DFT results

* PdAu2Ag5 in Pbam, neutral Pd-on-Au antisite, 32-atom cell: hybrid DFT (HSE06) electronic DOS in a window of about ±0.4 eV centered on the Fermi energy 0.229 states/eV per atom
* orthorhombic ZrNiSi2(001) surface in Cmcm, no. 63, 13.4 Å thick film: HISS calculated energy gap 0.00 eV
* Pb4SSeTe2 in R-3m: MS-B86bl calculated maximum gap around the Fermi energy 0.655 eV, calculated energy separation between the highest filled and lowest empty states 0.655 eV
* monoclinic IrPt2B2(100) surface in C2/m, no. 12, 12.1 Å thick film: optB86b-vdW electronic DOS in a window of about ±0.2 eV centered on the Fermi energy 0.442 states/eV per atom
* triclinic In4P3Sb in P1, no. 1, Sn_In (site 1 of 8), site fraction 1/16: MS1 (remark: doubtful: it includes the strain energy of another functional's geometry) substitution energy 1.03 eV
* Ta2Mo2Se5Te3 in P3m1: hybrid DFT (HSE06) electronic DOS in a window of about ±0.4 eV centered on the Fermi energy 0.153 states/eV per atom, near-EF spin polarization -16.31 %, maximum atom-resolved spin moment 0.489 μ_B
* orthorhombic ScAlN2 in Pmc2_1, no. 26, neutral V_Al, 32 atoms/cell: RS-DDH calculated energy separation between the highest filled and lowest empty states 1.607 eV, total spin magnetic moment of the cell 1 μ_B, maximum atom-resolved spin moment 0.276 μ_B
* rhombohedral Nb3WC4(11-20) surface in R-3m, no. 166, 4.7 Å thick film: r²SCAN+SOC electronic DOS in a window of about ±0.2 eV centered on the Fermi energy 0.534 states/eV per atom
* monoclinic Au2Ga5(001) surface in C2/c, no. 15, 9.8 Å thick film: DFT (PBEsol) average nearest-neighbor distance 2.564 Å, slab thickness between the outermost nuclei 8.062 Å, min. internuclear distance 2.514 Å
* Ag2ZnSnS4 in I-42m, O substituting for S, 1 in 16: DFT (r2SCAN) calculated maximum gap around the Fermi energy 0.488 eV, calculated energy separation between the highest filled and lowest empty states 0.488 eV
* BaBePH in P3m1, Cu substituting for Be, 1 in 9: DFT (r2SCAN) length of lattice vector a 4.039 Å, unit-cell edge length c 4.969 Å, average distance from the dopant site to its nearest neighbor 1.595 Å, ΔV/V (per-atom volumes) 0.826 %
* orthorhombic dicobalt silicide(110) surface, 5.8 Å thick film: DFT (PBEsol) specific surface energy 2.80 J m⁻²
* VRu3, film with its surfaces parallel to the (111) planes, t ≈ 9 Å, outermost Ru atoms replaced with Ir: DFT (r2SCAN) vacuum work function 5.05 eV
* monoclinic sodium yttrium diphosphate in P2_1, no. 4, Si_P (site 1 of 2), site fraction 1/8: vdW-DF-cx total spin magnetic moment of the cell 1 μ_B, maximum atom-resolved spin moment 0.438 μ_B
* monoclinic HfCo4Zn8 in C2/m, no. 12, neutral V_Zn (14-fold site), 26 atoms/cell: DFT (r2SCAN) electronic DOS in a window of about ±0.4 eV centered on the Fermi energy 0.462 states/eV per atom, near-EF spin polarization -15.59 %, total spin magnetic moment of the cell 11.01 μ_B, maximum atom-resolved spin moment 1.553 μ_B
* tetragonal ScNbSi in I4/mmm, no. 139: SevenNet-0 (machine-learned potential) volume 18.6 A^3/atom
* monoclinic PdPtGe2S8 in C2/m, no. 12: rev-vdW-DF2 volume 19.1 A^3/atom
* hexagonal Mg4IrPdIn2 in P-6m2, no. 187, neutral V_Ir, 32-atom host supercell, chemical potentials taken from the elemental phases: PET-OMat-S (machine-learned potential) formation energy E_f 1.58 eV
* trigonal La3RhAg2In3 in P31m, no. 157, Sn_In, site fraction 1/9: r²SCAN+SOC electronic DOS in a window of about ±0.4 eV centered on the Fermi energy 0.797 states/eV per atom
* ZrS3 in P21/m, Bi substituting for Zr, 1 in 8: MVS total spin magnetic moment of the cell 0.995 μ_B, maximum atom-resolved spin moment 0.130 μ_B
* tetragonal TiAuAl(110) surface in I4mm, no. 107, 6.2 Å thick film: MGGAC electronic DOS in a window of about ±0.2 eV centered on the Fermi energy 0.829 states/eV per atom
* triclinic Sn2Ge5Se3Te4 in P1, no. 1: DFT (r2SCAN) calculated energy separation between the highest filled and lowest empty states 0.076 eV
* rhombohedral lanthanum yttriate in R-3, no. 148: hybrid DFT (HSE06) calculated energy gap 5.55 eV
* trigonal Fe4Co(10-10) surface in P-3m1, no. 164, 4.2 Å thick film: DFT (r2SCAN) (remark: doubtful) specific surface energy 0.69 J m⁻²